Calculated properties

Within RPBE//r2SCAN+rVV10, the reaction Al(OCH3)2* + F* + Si(CH3)3(OCH3)(g) → Al(OCH3)3* + SiF(CH3)3(g) at a top Al atom (originally bonded to 3 O and 3 F) on fluorinated (0001)-oriented alpha-phase Al2O3, fluorine areal density 15.3×10¹⁴ cm⁻² (1.37 nm² cell) (remark: not checked against measurements; a state may be metastable) is found to have an energy of reaction for ligand uptake of 0.36 eV. The reaction Ga(hfac)* + F* + Hhfac(g) → Ga(hfac)2* + HF(g) at a top Ga atom (originally bonded to 3 F and 2 O) on surface-fluorinated β-Ga2O3(010), 11.6 F nm⁻² (1.37 nm² cell) was studied in r2SCAN+rVV10 (remark: not checked against measurements; a state may be metastable; the surface is metastable, as it has a lower form), where its energy of reaction for ligand uptake equals 0.28 eV. Within HSE06-D3(BJ)//r2SCAN+rVV10, the reaction Hf(PMe3)* + PMe3(g) → Hf(PMe3)2* at the added Hf atom (originally bonded to 6 F) on HfF4(100) with one added HfF4 unit (1.52 nm² cell) (remark: not checked against measurements; a state may be metastable) is found to have an energy of reaction for ligand uptake of -1.28 eV. Within HSE06-D3(BJ)//r2SCAN+rVV10, the reaction Al(CH3)2* + F* + Al(CH3)3(g) → Al(CH3)3* + AlF(CH3)2(g) at the added Al atom (originally bonded to 5 F) on α-AlF3(01-12) with one added AlF3 unit (1.92 nm² cell) (remark: not checked against measurements; a state may be metastable) is found to have an energy of reaction for ligand uptake of 0.81 eV. The reaction Hf* + CH3OH(g) → Hf(OCH3)* + H* (on O) at a top Hf atom (originally bonded to 6 O) on bare monoclinic HfO2(-111) (1.31 nm² cell) was studied in r2SCAN+rVV10 (remark: not checked against measurements), where its energy of reaction for ligand uptake equals -1.84 eV. Within HSE06-D3(BJ)//r2SCAN+rVV10, the reaction Hf* + F* + Al(CH3)3(g) → Hf(CH3)* + AlF(CH3)2(g) at a top Hf atom (originally bonded to 6 F) on HfF4 in the amorphous phase (1.39 nm² cell) (remark: not checked against measurements; one site of one small amorphous model) is found to have an energy of reaction for ligand uptake of 0.18 eV. The reaction In* + CF3COOH(g) → In(CF3COO)* + H* (on O) at a top In atom (originally bonded to 5 O) on clean In2O3(111) slab with the bixbyite structure (1.78 nm² cell) was studied in RPBE//r2SCAN+rVV10 (remark: not checked against measurements; a state may be metastable), where its energy of reaction for ligand uptake equals -1.19 eV. The reaction Zr* + F* + CH3OH(g) → Zr(OCH3)* + HF(g) at a top Zr atom (originally bonded to 6 F) on β-ZrF4 (100) surface (1.54 nm² cell) was studied in rev-vdW-DF2//r2SCAN+rVV10 (remark: not checked against measurements), where its energy of reaction for ligand uptake equals -0.08 eV. Within ωB97M-V//r2SCAN+rVV10, the reaction Zr(hfac)2* + F* + Hhfac(g) → Zr(hfac)3* + HF(g) at a top Zr atom (originally bonded to already come out onto the surface, 6.4 Å from its site, and has 6 F) on fluorinated (-111) surface of monoclinic ZrO2 with 18.0 F atoms per nm² (in a rebuilt form of the surface, 1.33 nm² cell) (remark: not checked against measurements; crowded by its periodic images; the surface has many rebuilt forms, and lower ones may exist; the surface is metastable, as it has a lower form) is found to have an energy of reaction for ligand uptake of -0.13 eV. Within RPBE//r2SCAN+rVV10, the reaction Ga(NMe2)* + F* + Ga(NMe2)3(g) → Ga(NMe2)2* + GaF(NMe2)2(g) at a top Ga atom (originally bonded to 5 F) on GaF3(01-12) slab at its fivefold-coordinated site (2.01 nm² cell) (remark: not checked against measurements; a state may be metastable; a structure isn't fully relaxed; its electronic state is in doubt) is found to have an energy of reaction for ligand uptake of -1.13 eV. The reaction Mg* + F* + Sn(acac)2(g) → Mg(acac)* + SnF(acac)(g) at a top Mg atom (originally bonded to 5 F) on (110) surface of MgF2 (1.58 nm² cell) was studied in RPBE//r2SCAN+rVV10 (remark: not checked against measurements), where its energy of reaction for ligand uptake equals -0.17 eV. The reaction LaH* + F* + SiH4(g) → LaH2* + SiH3F(g) at a top La atom (originally bonded to 9 F) on (0001) surface of LaF3 (1.33 nm² cell) was studied in ωB97M-V//r2SCAN+rVV10 (remark: not checked against measurements), where its energy of reaction for ligand uptake equals 1.28 eV.